diffusion of host Ru atoms along the [12̄10](202̄1) STGB of HCP ruthenium by DFT (PBEsol) (remark: the same calculation in r2SCAN missed its lab check) => Em^vac along [12̄10] for Ru 1.16 eV, Em^vac along [101̄4̄] for Ru 2.52 eV, Ru self-interstitial migration energy along [12̄10] 0.16 eV
F-adsorbed AlN(101̄0) (θ = 8.6 F/nm², initially adsorbate-free surface), reaction HF(g) → F(surface) + 1/2 H2(g), 0.93 nm² cell by RPBE//r²SCAN+rVV10 (remark: not checked against measurements; a rebuilt layer, which a real surface needn't reach) => coverage-averaged reaction energy, 0 → this coverage -1.23 eV